Calculated properties

- CsGaCrF6 (space group P41): r²SCAN+rVV10 enthalpy of formation -2.96 eV per atom
- ThGeSe (space group I4/mmm): r2SCAN enthalpy of formation -1.45 eV per atom
- Li2ThSe3 (space group R3): rev-vdW-DF2 enthalpy of formation -1.49 eV per atom
- HfFeAs (space group Pnma): r2SCAN enthalpy of formation -0.66 eV per atom
- LiSr2Mn2Sb4 (space group P4mm): r2SCAN enthalpy of formation -0.75 eV per atom
- ZnNi(CN)2 (space group P-4m2): r2SCAN enthalpy of formation 0.24 eV per atom
- SBr2 (space group Fdd2): r²SCAN+rVV10 enthalpy of formation 0.09 eV per atom
- LiMnS2 (space group I41/amd): r²SCAN+rVV10 enthalpy of formation -1.17 eV per atom